Calculated properties

With vdW-DF2, we obtain for the (110) surface plane of Mg₂PtSn [P4/mmm, No. 123] (t_film = 4.4 Å) a theoretical E_gap of 0.0 eV.
Calculations on the (100) surface plane of SrAl₂Te₄ [I422, No. 97] (t_film = 4.1 Å) with HSE06 yield an E_surf of 0.2 J m⁻².
With LDA, we obtain for CsClF₆ [R-3, No. 148] an average electron effective mass of 2.52 m0.
With PBEsol, we obtain for the (100) surface plane of NiCu₂Al [I-4m2, No. 119] (t_film = 9.1 Å) an average DOS within approximately ±0.2 eV of the Fermi level of 0.467 states/eV per atom.
With PBEsol, we obtain for the (101) surface plane of MnAl [I4₁/amd, No. 141] (t_film = 9.9 Å) a vacuum work function of 4.0 eV.
With HSE06, we obtain for ordered Mg₀.₅Zn₀.₂₅Cd₀.₂₅S [Cm, No. 8] a hole effective mass (harmonic mean over directions) of 0.657 m0 and a ΔE_mix vs. Cm MgCdS₂ and Cm MgZnS₂ of 2.679 meV/atom.
Calculations on a neutral Al-on-Zn antisite in Mg5Zn4Al4 [P-1] (26-atom cell, from the pure elements) with LDA (remark: doubtful: it includes the strain energy of another functional's geometry) yield a defect formation energy of 0.3 eV.
With r2SCAN, we obtain for the (010) surface plane of Sr₂AlGeAs [P2₁/m, No. 11] (t_film = 12.8 Å) an ionization energy of 3.3 eV.
Calculations on the (110) surface plane of Sc₄HfRu [P4/mmm, No. 123] (t_film = 4.5 Å) with PBEsol yield an E_surf of 1.4 J m⁻².
With PBEsol, we obtain for a neutral native vanadium interstitial in CsInVCl₆ [P312, No. 149] (periodic cell with 27 atoms) (remark: not the ground state) a theoretical HOMO-LUMO gap of 0.000 eV.
Calculations on the (0001) surface plane of Mg₄IrCu₂ [R-3m, No. 166] (t_film = 7.0 Å) with PBEsol yield a theoretical E_gap of 0.0 eV.
With PBEsol, we obtain for TaMo₁₅ [Pm-3m, No. 221] an average DOS within approximately ±0.4 eV of the Fermi level of 0.604 states/eV per atom.
With WC, we obtain for CeAu₄ZnGa [I-4m2, No. 119] a magnetic moment of 0.1 μB per atom.
Calculations on Pb substituting for Bi in Ce3Pt3Bi4 [I-43d] (1 in 16) with PBEsol yield a theoretical HOMO-LUMO gap of 0.000 eV.
With PET-MAD-S 1.6 (machine-learned potential), we obtain for a neutral titanium antisite on the tellurium site (Ti_Te) in TiSbTe [C2/m, No. 12] (30-site supercell, all Δμ = 0 relative to the elemental phases) a defect formation energy of 2.7 eV.
Calculations on the (010) surface plane of PdNiGeSi [Pmc2₁, No. 26] (t_film = 5.9 Å) with PET-OMat-S (machine-learned potential) yield an E_surf of 1.4 J m⁻².
With HSE12, we obtain for the (010) surface plane of ordered InP₀.₅As₀.₅ [Cm, No. 8] (t_film = 10.6 Å) an ionization energy of 5.6 eV.
Calculations on ordered Cs₀.₂₅K₀.₂₅Na₀.₅MgBi [I4mm, No. 107] with LDA (remark: doubtful: the gap is so narrow that the bands may be inverted) yield an average electron effective mass of 0.04 m0.
Calculations on a germanium-on-aluminum substitution (Ge_Al) in Cr₅Al [Cmmm, No. 65] (on 1 of 4 sublattice sites) with r2SCAN (remark: doubtful) yield a net spin magnetization integrated over the cell of 11.03 μ_B and a largest atomic spin magnetic moment of 2.642 μ_B.
Calculations on BiAs₇Se₁₂ [Pm, No. 6] with LDA (remark: doubtful: it includes the strain energy of another functional's geometry) yield a ΔE_mix vs. Pnma Bi₂Se₃ and Pnma As₂Se₃ of 11.50 meV/atom.
Calculations on the (110) surface of GaGe2Sb [I-42d] (10.4 Å film) with r²SCAN+SOC yield an average DOS within approximately ±0.2 eV of the Fermi level of 0.129 states/eV per atom.
Calculations on an isolated sheet of LiInI₄O₁₂ with HSE06 yield a theoretical max. energy gap near E_F of 4.683 eV and a theoretical HOMO-LUMO gap of 4.683 eV.
With HSE06, we obtain for a (001) slab of TlCO₂H (≈9 Å thick, O → S substitution at the outermost O sites) a theoretical E_gap of 3.2 eV.
Calculations on SmNi₂Ge₂ [I4/mmm, No. 139] with r2SCAN yield an average DOS within approximately ±0.4 eV of the Fermi level of 1.268 states/eV per atom, a spin polarisation in the vicinity of the Fermi level of 39.48 % and a largest atomic spin magnetic moment of 5.565 μ_B.